First-principles data

| Formula | Space group | Case | Method | Result |
|---|---|---|---|---|
| 4H-CSi | - | O substituting for C complexed with a vacancy on the Si sublattice (OC–VSi), 4H polytype, charge -1, spin 1/2, on the hexagonal site of C and the quasi-cubic site of Si, about C1 symmetry, nucleus: C with 3 Si at 1.78 to 1.80 Å, 3.33 Å from the atom with the most spin | HSE06 hybrid DFT | ¹³C Fermi contact term a 20.2 MHz; b(¹³C) (where A∥ = a + 2b) 4.49 MHz; N↑ − N↓ in the atom's Voronoi cell 0.047 electrons; s contribution to the site's PAW-sphere spin magnetisation 0.004 electrons; p-orbital spin population in the atom's PAW sphere 0.024 electrons |
| C | Fd-3m | N on C's site, charge 0, spin 1/2, about C3v symmetry, nucleus: C with 4 C at 1.54 to 1.55 Å, 2.52 Å from the atom with the most spin, mean of 6 alike | PBEsol on HSE06 geometries | ¹³C Fermi contact term a 8.30 MHz; b(¹³C) (where A∥ = a + 2b) 1.02 MHz; N↑ − N↓ in the atom's Voronoi cell 0.009 electrons |